Calculated properties

CoFeGeSi (P21), +1.5% biaxial strain in the (001) plane
functional: PET-OMat-S (machine-learned potential)
energy relative to the unstrained cell: 4.735 meV/atom
mean in-plane stress, positive in tension: 4.207 GPa

WTaSe4 (Cmmm)
functional: MACE-MPA-0 (machine-learned potential)
remark: without LO-TO splitting
highest zone-center phonon frequency: 250 cm⁻¹

ordered CuScS1.5Se0.5 (C2), at 0.5 GPa
functional: DFT (PBEsol)
longest distance from Sc to its first shell of neighbours: 2.558 Å
change in volume: -0.669 %

In2Ag2CsAs3 (P-4m2)
functional: DFT (PBEsol)
lattice constant a: 4.414 Å
lattice constant c: 10.73 Å
density: 6.380 g/cm³
mean distance to the nearest neighbour: 2.787 Å
shortest distance from In to its first shell of neighbours: 2.736 Å
longest distance from In to its first shell of neighbours: 3.134 Å

SnAg3P7 (P21/m), +3% biaxial strain in the (001) plane
functional: HSE06@PBE
calculated band gap: 1.28 eV

NbSc2SbO8 (Cm)
functional: DFT (PBEsol)
bulk modulus: 157 GPa

PbZnSSe (P4/mmm)
functional: r2SCAN+D3(BJ)
density of states within about 0.2 eV of the Fermi level: 0.187 states/eV per atom
mean Fermi velocity: 7.290 10⁵ m/s

CsCl-type ScMg
functional: r2SCAN meta-GGA
remark: without LO-TO splitting
highest zone-center phonon frequency: 268 cm⁻¹